Calculated properties

| crystal | space group | case | theory | largest spin moment on one atom [μB] |
|---|---|---|---|---|
| Mn2Cl3Br3 | - | two-dimensional (2D) nanosheet | HSE06 hybrid DFT | 4.069 |
| Eu3Au8Sn4 | P63mc | - | PBE+U | 6.740 |
| Co5Fe6WY | #44 | - | DFT (PBE) | 2.290 |
| CuV2Se4 | Fd-3m | on the lattice of CuCr2Se4 | HSE03 | 1.583 |
| PbMnNaO4 | #63 | - | r2SCAN meta-GGA | 1.760 |
| Ga9FeCa | #194 | - | DFT (PBE) | 0.000 |
| HgMnRbCsF6 | #131 | - | HSEsol | 4.498 |
| pyrochlore Mn2In2O7 | - | - | r2SCAN meta-GGA | 2.970 |